Simulation summary

When monoclinic C$_{20}$H$_{17}$N$_{3}$ in P2$_{1}$ is calculated with r²SCAN+rVV10, the calculated band gap is 1.73 eV.
We ran r²SCAN+rVV10 on rhombohedral Ba$_{2}$YTaS$_{6}$ in R$\bar{3}$m and found that its electron density of states mass is 0.37 m_e, its effective density of conduction states at 300 K is 5.7e+18 per cm³, its distance to the next conduction band is 0.45 eV, its hole mass is 0.91 m_e, its hole density of states mass is 1.0 m_e and its effective density of valence states at 300 K is 2.5e+19 per cm³.
When hexagonal CoAl$_{2}$ in P$\bar{6}$2m is calculated with r2SCAN meta-GGA, the plasma frequency is 3.99 eV, the rms Fermi velocity is 5.03 ×10⁵ m/s, the resistivity times mean free path is 17.3 ×10⁻¹⁶ Ω m², the lowest plasma frequency is 3.09 eV, the highest plasma frequency is 4.38 eV and the resistivity times mean free path along best axis is 15.2 ×10⁻¹⁶ Ω m².
When tetragonal Tl$_{2}$NpI$_{2}$Cl$_{4}$ in I4/mmm is calculated with r²SCAN+U, the mean Bader basin volume (Tl) is 35.8 Å³, the mean Bader basin volume (Np) is 18.9 Å³, the mean Bader basin volume (I) is 45.9 Å³ and the mean Bader basin volume (Cl) is 33.4 Å³.